Simulation summary

Crystal & Symmetry & System & Method & Remark & Result \\
\hline
Gd3GaO & No. 221 & - & r²SCAN & not the ground state & atomic volume 21.6 Å³ per atom \\
Ba2Ag6AlGa3 & No. 187 & - & GGA-PBEsol & without LO-TO splitting & highest optical phonon frequency at Γ 255 1/cm \\
Rb2KAu3Bi2 & R-3m & - & MACE-MPA-0 (machine-learned potential) & - & lowest optical-branch frequency at the BZ center (negative for an imaginary mode) -29.52 1/cm \\
Y2ScAg & No. 99 & at the lattice parameters of Y2ScZn & HSE & - & electronic density of states near the Fermi level (within about 0.2 eV) 1.237 states/eV per atom; mean Fermi velocity ⟨vF⟩ 2.602 10⁵ m/s \\
Ba2Zn3 & P-3m1 & - & GGA-PBEsol & doubtful & Drude plasma frequency for light polarized along c 2.576 eV; ρλ product along [001] 25.38 10⁻¹⁶ Ω m² \\
Cu2HgPbTe4 & No. 121 & - & PET-OMAD-S (machine-learned potential) & without LO-TO splitting & highest optical phonon frequency at Γ 181 1/cm \\
Sn2PtS3Se3 & No. 156 & - & r2SCAN+D3(BJ) & - & formation energy -0.49 eV atom⁻¹ \\
SrBe2As2 & No. 139 & - & BEEF-vdW & without LO-TO splitting & highest optical phonon frequency at Γ 513 1/cm \\
ThOsH6 & No. 166 & (10-10) plane strained biaxially by +1% & r2SCAN+rVV10 & - & elastic strain energy 1.157 meV atom⁻¹; direction-averaged in-plane stress σip (positive for tension) 2.130 GPa \\
RbLiO & F-43m & - & SevenNet-0 (machine-learned potential) & - & lowest optical-branch frequency at the BZ center (negative for an imaginary mode) -151.7 1/cm \\
SiS2 & Pna21 & +1.5% biaxial strain in the (001) plane & HISS & - & calculated VBM–CBM gap 4.73 eV \\
MgCdZn2Te4 & No. 8 & - & r²SCAN & - & density 5.136 g/cm^3; average nearest-neighbor distance ⟨dNN⟩ 2.691 angstrom; a-axis length 14.77 angstrom; cell length b 4.448 angstrom; length of lattice vector c 7.769 angstrom; interaxial angle β in the conventional cell 99.76 degrees \\
MgLi2SnTe4 & No. 82 & - & HISS+SOC & - & atomic volume 32.7 Å³ per atom \\
PtO & No. 131 & - & r²SCAN & - & arithmetic mean of the Voigt and Reuss shear moduli 42.86 GPa; E_Hill 120.5 GPa; elastic stiffness constant C11 276.6 GPa; elastic stiffness constant C12 139.7 GPa; elastic stiffness constant C13 192.5 GPa; elastic stiffness constant C33 363.2 GPa \\
MgHgTe2 & No. 115 & - & r2SCAN+rVV10 & - & atomic volume 34.1 Å³ per atom \\
Ba2PdGe & No. 160 & - & GGA-PBEsol & - & bulk modulus B0 16 GPa \\
HfPdCuGa2 & No. 119 & - & BEEF-vdW & - & atomic volume 16.6 Å³ per atom \\
Cs3RbBr8 & No. 8 & - & r2SCAN+SOC & - & formation energy -1.50 eV atom⁻¹ \\
InAl4N5 & No. 160 & - & PET-OMat-S (machine-learned potential) & - & elastic stiffness constant C44 93.49 GPa; polycrystalline Poisson's ratio ν (Hill average) 0.245; Vickers hardness (empirical model) 15.98 GPa; polycrystalline longitudinal sound velocity 8.670 km s⁻¹; aggregate shear-wave velocity VS 5.037 km s⁻¹; Debye temperature (elastic) 733.8 K \\
RhCoP & No. 129 & - & PET-OMat-S (machine-learned potential) & - & formation energy -0.65 eV atom⁻¹ \\
YbNi4Au & No. 216 & - & HSE & doubtful & atomic volume 14.3 Å³ per atom \\
P8SeS3 & No. 8 & - & rVV10 & - & bulk modulus B0 29 GPa \\
rutile VO2 & No. 136 & uniaxial strain ε = +2% along [110] & PET-OMat-S (machine-learned potential) & - & lowest optical-branch frequency at the BZ center (negative for an imaginary mode) 149.8 1/cm \\
InAl2N3 & Imm2 & +0.5% biaxial strain in the (010) plane & r²SCAN & - & calculated VBM–CBM gap 2.19 eV \\
Lu2AlSn3O6 & C2/m & - & r²SCAN & - & bulk modulus B0 127 GPa \\
SrCuAs & No. 194 & - & GGA-PBEsol & - & bulk modulus B0 65 GPa \\
In2GaAlAs4 & No. 115 & - & r²SCAN & without LO-TO splitting & highest optical phonon frequency at Γ 360 1/cm \\
CuMg3Zn2 & No. 38 & - & HSE & without LO-TO splitting & highest optical phonon frequency at Γ 281 1/cm \\
ScInN2 & No. 59 & - & PET-OMAD-S (machine-learned potential) & - & bulk modulus B0 177 GPa \\
Ge3Si5 & R3m & -1.6% uniaxial strain along [0001] & Tersoff (force field) & - & elastic strain energy 2.758 meV atom⁻¹; uniaxial stress σ (positive in tension) -2.636 GPa \\
Cd2Mg3S2Te3 & No. 160 & +2% biaxial strain in (0001), no Poisson relaxation & HISS & - & calculated smallest direct gap 1.837 eV; elastic strain energy 7.509 meV atom⁻¹; direction-averaged in-plane stress σip (positive for tension) 1.944 GPa \\
PbSnTeSe & No. 11 & - & PET-OMAD-S (machine-learned potential) & - & maximum zone-centre phonon frequency ω_max of the modelled cell 119.6 1/cm \\